At the DFT-r2SCAN level, Au$_4$Ba$_8$Rh (space group #166) shows an electric field gradient (EFG) V$_{zz}$ at rhodium nuclei of -0.56 ×10²¹ V/m² and a Rh-site field-gradient asymmetry parameter of 0.00.

According to r2SCAN+rVV10 with HSE06 band edges, indium monoselenide (0001) [P6$_3$/mmc] on a bismuth diselenide (10$\bar{1}$) [C2/m] substrate has a valence band step from BiSe$_2$ to InSe of -0.26 eV and a conduction band step from BiSe$_2$ to InSe of 0.16 eV.

At the DFT-HSE06 level, a Sb substitutional on Ge (SbGe) in stannite Cu$_2$GeSe$_4$Zn (space group #121) shows a 300 K emission peak width (FWHM) for capture of a VBM hole by the 0 charge state of 0.26 eV.

According to r2SCAN with HSE06 band edges, a Mo substitutional on vanadium (Mo$_{V}$) in O$_9$V$_2$Zn$_4$ (space group #4) (site 2a at 0.04 0.7 0.56, in the growth that favours it most) (remark: further charges may be stable) has a formation energy at the VBM for charge state +1 of -2.38 eV and a formation energy at the VBM for charge state 0 of 0.68 eV.

At the DFT-r2SCAN level, LiO$_6$PtTe (space group #163) shows a stiffness constant D in the magnon dispersion E = Dq² of 317 meV Å² and an exchange stiffness of 1.2 pJ/m.

According to r2SCAN+rVV10, Ba$_5$PtSb$_2$ (space group #62) has an electric field gradient (EFG) V$_{zz}$ at platinum nuclei of -29.5 ×10²¹ V/m², a Pt-site field-gradient asymmetry parameter of 0.24, an electric field gradient (EFG) V$_{zz}$ at antimony nuclei of 5.34 ×10²¹ V/m², a Sb-site field-gradient asymmetry parameter of 0.17, a Sb NQCC (absolute value) of 70.1 MHz and a highest Sb NQR frequency of 20.9 MHz.

According to DFT-r2SCAN, GePtU (space group #44) has an electric field gradient (EFG) V$_{zz}$ at platinum nuclei of 25.7 ×10²¹ V/m² and a Pt-site field-gradient asymmetry parameter of 0.09.

At the DFT-r2SCAN level, a-Sc$_{0.7}$Al$_{0.3}$O$_{1.5}$ on an indium antimonide substrate (remark: a learned potential made the glass; this method failed its lab check) shows a gate dielectric density of 3.483 g/cm³ and an insulator ε$_∞$ of 3.746.

According to DFT-r2SCAN, Pt$_2$SrZn$_2$ (space group #139) has an electric field gradient (EFG) V$_{zz}$ at platinum nuclei of 21.7 ×10²¹ V/m² and a Pt-site field-gradient asymmetry parameter of 0.00.

At the DFT-r2SCAN level, AuCoTe$_2$ (space group #166) shows an electric field gradient (EFG) V$_{zz}$ at gold nuclei of -40.8 ×10²¹ V/m² and an Au-site field-gradient asymmetry parameter of 0.00.

According to DFT-r2SCAN, IrLa$_6$Rh$_2$Ru (space group #146) has an Ir NQCC (absolute value) of 284 MHz and a highest Ir NQR frequency of 142 MHz.

According to r2SCAN+rVV10, Imma Zn2SnO4(001) [spinel (100)] on Pnma MoO3(100) has a work of separation of 0.32 J m-2.